First-principles data

compound  space group  system  functional  result
1T-VSe2  -  scandium dopant on a vanadium site (Sc_V), site fraction 1/9  r²SCAN+D3(BJ)  length of lattice vector a 3.446 Å; lattice parameter c 6.019 Å; doped-site bond distance d_avg, averaged over the 6 nearest neighbours 2.605 Å; ΔV_atom/V_atom 1.695 %
Y6BiSe5  C2/m  -  DFT-r2SCAN  length of lattice vector a 7.161 Å; length of lattice vector b 12.44 Å; lattice parameter c 7.195 Å